Simulation summary

DFT (PBE) predicts that ordered Cs0.5K1.5Se3 (Cm, no. 8) has a heat of formation of -0.81 eV atom⁻¹.

MS2 gives ordered In0.25Ga0.75N (Cm, no. 8) (remark: doubtful: it includes the strain energy of another functional's geometry) a heat of formation of -0.28 eV atom⁻¹.

PBE+D3(BJ) gives ordered In0.5Ga0.5S (R3m, no. 160) a heat of formation of -0.62 eV atom⁻¹.

optB88-vdW predicts that Hf2 S1 Te5 Zr1 (Cm, no. 8) (remark: doubtful: it includes the strain energy of another functional's geometry) has a heat of formation of -1.06 eV atom⁻¹.

DFT (LDA) predicts that a 2D sheet of manganese disulfide (MnS2) (P-1, no. 2) (layer number N = 1) (remark: doubtful: it includes the strain energy of another functional's geometry) has a heat of formation of -0.75 eV atom⁻¹.

PBEsol+D3(BJ) gives a sheet of Al3Se2S (remark: doubtful: it includes the strain energy of another functional's geometry) a heat of formation of -0.61 eV atom⁻¹.

DFT (PBEsol) predicts that TiNbRu2 (Fm-3m) has a heat of formation of -0.45 eV atom⁻¹.

DFT (PBEsol) gives corundum-type In2O3 (R-3c) a heat of formation of -1.66 eV atom⁻¹. In experiments on In2O3 (R-3c), the formation enthalpy is -925.92 kJ/mol (α, 298 K).

DFT (PBEsol) predicts that O8 Sn3 V1 (Immm, no. 71) has a heat of formation of -1.90 eV atom⁻¹.

PET-OMat-S (machine-learned potential) gives As2 In3 P1 (I-4m2, no. 119) a heat of formation of -0.23 eV atom⁻¹.

DFT (PBEsol) predicts that Na8 O12 Sn1 Ti3 (C2, no. 5) has a heat of formation of -2.28 eV atom⁻¹.

PET-OMat-S (machine-learned potential) predicts that ordered Sc0.5Ga0.5N (P3m1, no. 156) has a heat of formation of -1.05 eV atom⁻¹.